Calculations on Cr2MoGe (Ama2) with MACE-MPA-0 (machine-learned potential) yield a lowest optical-branch frequency at the BZ center (negative for an imaginary mode) of 99.29 cm⁻¹.
With PET-OMAD-S (machine-learned potential), we obtain for MoZnSe4 (P2/c) a lowest optical-branch frequency at the BZ center (negative for an imaginary mode) of 39.68 cm⁻¹.
With PET-OMat-S+D3(BJ) (machine-learned potential), we obtain for NiPt2Ti3Ge3 (P3m1) a lowest optical-branch frequency at the BZ center (negative for an imaginary mode) of 69.56 cm⁻¹.
Calculations on Al3Co3Ta2 (P4mm) with MACE-MPA-0 (machine-learned potential) yield a lowest optical-branch frequency at the BZ center (negative for an imaginary mode) of 104.5 cm⁻¹.
Calculations on PtSrO3 (P63/mmc) with PET-MAD-S 1.6 (machine-learned potential) yield a lowest optical-branch frequency at the BZ center (negative for an imaginary mode) of -72.20 cm⁻¹.
Calculations on Pt3Co7Fe2 (Cm) with SevenNet-0 (machine-learned potential) yield a lowest optical-branch frequency at the BZ center (negative for an imaginary mode) of 55.95 cm⁻¹.
With PBEsol, we obtain for CoPt2Fe (Pmmm) a lowest optical-branch frequency at the BZ center (negative for an imaginary mode) of 85.57 cm⁻¹.
Calculations on ZnSb2Te (R3m) with PBEsol+D3 yield a lowest optical-branch frequency at the BZ center (negative for an imaginary mode) of 37.26 cm⁻¹.
Calculations on COTe (R3m) (+2% uniaxial strain along [11-20], other dimensions held) with HSE06+D3 (remark: doubtful: the differences between the cells may be largely numerical noise or rounding) yield a lowest optical-branch frequency at the BZ center (negative for an imaginary mode) of 67.60 cm⁻¹.
Calculations on GaIn3Pt4Ba2 (P-4m2) with PET-OMat-S (machine-learned potential) yield a lowest optical-branch frequency at the BZ center (negative for an imaginary mode) of -33.24 cm⁻¹.
With PET-OMat-S (machine-learned potential), we obtain for HgCd2SnS4 (I-42m) a lowest optical-branch frequency at the BZ center (negative for an imaginary mode) of 36.89 cm⁻¹.
With rVV10, we obtain for C4H12I6O4Ta2 (P-1) a lowest optical-branch frequency at the BZ center (negative for an imaginary mode) of 23.10 cm⁻¹.
With PBEsol, we obtain for Al5CoGd (P4/mmm) a lowest optical-branch frequency at the BZ center (negative for an imaginary mode) of 151.6 cm⁻¹.
With rVV10, we obtain for NbWMoSe6 (P3m1) a lowest optical-branch frequency at the BZ center (negative for an imaginary mode) of 19.42 cm⁻¹.
Calculations on CoCrCaC2 (I-4m2) with PBEsol yield a lowest optical-branch frequency at the BZ center (negative for an imaginary mode) of 124.3 cm⁻¹.
Calculations on PtZrSSe3 (Pm) with rVV10 yield a lowest optical-branch frequency at the BZ center (negative for an imaginary mode) of 75.22 cm⁻¹.